formula & space group & system & experiment & theory & result \\
\hline
ordered Ga₀.₇₅Al₀.₂₅P₀.₅Sb₀.₅ & No. 35 & - & - & QSGW & computed E_g (direct) 1.141 eV \\
Y₂Se₃ (yttrium(III) selenide) & No. 11 & - & - & HSE06 hybrid DFT & computed E_g (direct) 2.102 eV \\
Zn6Se5O & Pm & on the lattice of Zn6S5O & - & r2SCAN50+SOC & computed E_g (direct) 3.698 eV \\
ordered BaMg₀.₅Cd₀.₅ZnSe₃ & No. 12 & -0.8% isotropic strain within the (010) plane & - & mBJ & computed E_g (direct) 2.835 eV \\
HgS₆Zn₅ & No. 156 & - & - & PBE0 & computed E_g (direct) 2.695 eV \\
Be3CdSe2Te2 & R3m & - & - & M06-SX & computed E_g (direct) 2.644 eV \\
Ag2CdSnSe4 & I-42m & - & - & GW (G₀W₀@r2SCAN) & computed E_g (direct) 0.507 eV \\
ordered Hf₀.₅Zr₀.₂₅Ti₀.₂₅O₂ & No. 35 & +1.2% isotropic strain within the (001) plane & - & DFT-LDA & computed E_g (direct) 2.503 eV \\
BaCaTe₃Zn & No. 63 & +6.75% shear deformation between [001] and [100] & - & TM & computed E_g (direct) 1.582 eV \\
ordered Ba₀.₂₅Sr₀.₅Ca₀.₂₅Te & No. 10 & - & - & rSCAN & computed E_g (direct) 1.980 eV \\
Mg₄S₄SeTeZn₂ & No. 8 & +1.5% shear deformation between [001] and [010] & - & HSE06 hybrid DFT & computed E_g (direct) 3.509 eV; strain energy 0.306 meV atom⁻¹; shearing stress (τ) 0.274 GPa \\
CuKO & No. 139 & +1.5% isotropic strain within the (001) plane & - & DD-r2SCANH & computed E_g (direct) 3.966 eV \\
Sb₂SnTe₄ & No. 166 & - & - & HSE06 hybrid DFT & computed E_g (direct) 0.459 eV \\
wurtzite silicon carbide & - & +1.6% strain applied along the [11̄00] axis & unstrained SiC (3C, F-43m): smallest direct gap 6.0 eV (298 K) & B1WC & computed E_g (direct) 4.916 eV \\
Al3PAs2 & Pmm2 & on the lattice of Ga3PAs2 & - & SCAN0 & computed E_g (direct) 2.916 eV \\
AgLiNaSb & No. 216 & - & - & B1WC & computed E_g (direct) 0.780 eV \\
LaH2I & P-3m1 & +5.4% shear strain between [11-20] and [0001] & - & DD-r2SCANH & computed E_g (direct) 4.080 eV \\
AgCaLaSeTe₂ & No. 63 & in the SrLaAgSeTe₂ lattice & - & HISS+SOC & computed E_g (direct) 1.930 eV \\
GaAsO4 & I-4 & - & - & TASK & computed E_g (direct) 5.723 eV \\
MgZn4Se4Te & Imm2 & on the lattice of CdZn4Se4Te & - & mBJ & computed E_g (direct) 2.439 eV \\
ordered AuInSe₀.₅S₁.₅ & No. 8 & - & - & HSE06 hybrid DFT & computed E_g (direct) 3.026 eV \\
Ge₂P₂Te₅ & No. 164 & - & - & HSE06 hybrid DFT & computed E_g (direct) 0.444 eV \\
ordered RbInSi₀.₅Ge₁.₅O₆ & No. 1 & in the K₂In₂SiGe₃O₁₂ lattice & - & HSE06 hybrid DFT & computed E_g (direct) 4.728 eV \\
B3 zinc oxide & - & +4.5% strain applied along the [001] axis & unstrained ZnO (zinc blende, F-43m): band gap 3.27 eV & mBJ & computed E_g (direct) 2.467 eV \\